BaAg2SiSe2Te2(100) slab (C2, no. 5), 14.7 Å film; TASK (remark: doubtful: the cells may differ in a second way, such as a distortion that only some of them made, so their differences needn't come from the stated change); calculated band gap: 2.13 eV
GaAlAsSb(11-20) slab (R3m, no. 160), 4.2 Å film; r2SCAN; mean distance to the nearest neighbour: 2.474 Å; distance between the film's outermost nuclei: 2.938 Å; shortest distance between two atoms: 2.386 Å